Q: What does isotropic Eliashberg theory in r2SCAN give for Dy1 In1 Pt1 (space group P-62m)?
A: The superconducting transition temperature from isotropic Eliashberg theory is 3.4 K.

Task: estimate the isotropic Eliashberg theory in r2SCAN result for Ag2 Ge1 Li1 (space group Fm-3m) (spin-orbit: if heavy).
Answer: superconducting transition temperature from isotropic Eliashberg theory 0.7 K

Q: What does isotropic Eliashberg theory in r2SCAN give for Cu1 Ge3 La2 (space group P-6m2)?
A: The superconducting transition temperature from isotropic Eliashberg theory is 3.7 K.

Q: What does isotropic Eliashberg theory in PBEsol give for Ca1 N2 Nb1 (space group R-3m)?
A: The superconducting transition temperature from isotropic Eliashberg theory is 19.3 K.

Q: What does isotropic Eliashberg theory in PBEsol give for Be1 Co3 Si4 (space group C2/m)?
A: The superconducting transition temperature from isotropic Eliashberg theory is 1.2 K.

Q: What does isotropic Eliashberg theory in r2SCAN give for antiperovskite Sc3InB (space group Pm-3m) (spin-orbit: if heavy)?
A: The superconducting transition temperature from isotropic Eliashberg theory is 3.7 K.

Q: What does Eliashberg theory (on r2SCAN's linear response, with PBEsol's spin-orbit correction) give for Ti3Ta3C4N2 (space group P-3m1) (spin-orbit: if heavy)?
A: The superconducting transition temperature from isotropic Eliashberg theory is 9.0 K, the anisotropic Migdal–Eliashberg critical temperature Tc (r²SCAN, SOC-corrected where applicable) is 9.4 K, the electron-phonon mass enhancement parameter λ is 0.74, the α²F-weighted log-average phonon energy from r2SCAN, including any correction for SOC is 28.2 meV, the Sommerfeld coefficient γ (r2SCAN, SOC-corrected where applicable) is 16.72 mJ/(mol K²) and the defect-free London length λL calculated with r2SCAN, including the spin-orbit correction if any is 38 nm.

Measurements on Ni3ZnN (perovskite, Pm-3m) find a superconducting temperature of 3 K (approximate).
Task: estimate the isotropic Eliashberg theory in r2SCAN result for Ni3ZnN (space group P63/mmc).
Answer: superconducting transition temperature from isotropic Eliashberg theory 14.1 K

Q: What does Eliashberg theory (on r2SCAN's linear response, with PBEsol's spin-orbit correction) give for Co1 Mo1 Te4 (space group P3m1) (spin-orbit: if heavy)?
A: The superconducting transition temperature from isotropic Eliashberg theory is 3.2 K, the anisotropic Migdal–Eliashberg critical temperature Tc (r²SCAN, SOC-corrected where applicable) is 3.2 K, the electron-phonon mass enhancement parameter λ is 0.78, the α²F-weighted log-average phonon energy from r2SCAN, including any correction for SOC is 8.5 meV, the Sommerfeld coefficient γ (r2SCAN, SOC-corrected where applicable) is 7.52 mJ/(mol K²) and the defect-free London length λL calculated with r2SCAN, including the spin-orbit correction if any is 121 nm.

Q: What does isotropic Eliashberg theory in PBEsol give for Ag1 Cu2 H3 Pd4 (space group I4mm)?
A: The superconducting transition temperature from isotropic Eliashberg theory is 0.0 K.

Task: estimate the isotropic Eliashberg theory in r2SCAN result for La3Cu9Zn2 (space group Immm).
Answer: superconducting transition temperature from isotropic Eliashberg theory 0.9 K

Q: What does isotropic Eliashberg theory in r2SCAN give for Nd8Th (space group I4/mmm)?
A: The superconducting transition temperature from isotropic Eliashberg theory is 5.1 K.

Task: estimate the isotropic Eliashberg theory in r2SCAN result for Ge2 Re4 Tb1 (space group Cmmm).
Answer: superconducting transition temperature from isotropic Eliashberg theory 5.9 K

Task: estimate the isotropic Eliashberg theory in r2SCAN result for Al1 B4 Li1 (space group P6/mmm) (spin-orbit: if heavy).
Answer: superconducting transition temperature from isotropic Eliashberg theory 12.9 K

Task: estimate the isotropic Eliashberg theory in r2SCAN result for N3 Si1 Ti4 (space group P63/mmc).
Answer: superconducting transition temperature from isotropic Eliashberg theory 6.7 K

Task: estimate the isotropic Eliashberg theory in r2SCAN result for P1 Se2 (space group P-3m1) (spin-orbit: if heavy).
Answer: superconducting transition temperature from isotropic Eliashberg theory 2.5 K